First-principles data

Within r2SCAN+D3(BJ), BiNS2F6 in Cmmm is found to have an energy of formation of -1.4 eV per atom.
Cr7Ge in I4/mmm was studied in SOGGA11 (remark: doubtful: it includes the strain energy of another functional's geometry), where its energy of formation equals 0.0 eV per atom.
Within DFT (PBEsol), Ti2WGe2 in P4/mbm is found to have an energy of formation of -0.6 eV per atom.
Y4Ru2NiGa in R-3m was studied in r2SCAN meta-GGA, where its energy of formation equals -0.4 eV per atom.
Within DFT (PBEsol), Mg6TiO8 in Fm-3m is found to have an energy of formation of -2.8 eV per atom.
MgCd2Y3Au2Ag in Ama2 was studied in PET-MAD-S 1.6 (machine-learned potential), where its energy of formation equals -0.6 eV per atom.
C3Se8 in P-1 was studied in r2SCAN+D3(BJ), where its energy of formation equals 0.4 eV per atom.
CaAg6Ge2 in P4/mmm was studied in DFT (PBEsol), where its energy of formation equals -0.2 eV per atom.
LaAu in Pnma was studied in BEEF-vdW, where its energy of formation equals -0.8 eV per atom.
Pd3Pt2Ni3 in R3m was studied in PET-OMat-S (machine-learned potential), where its energy of formation equals 0.0 eV per atom.
Rb2VSeCl5 in I4mm was studied in DFT-LDA (remark: doubtful: it includes the strain energy of another functional's geometry), where its energy of formation equals -1.7 eV per atom.
Within r2SCAN meta-GGA, CoNb2O6 in P42/mnm is found to have an energy of formation of -2.5 eV per atom.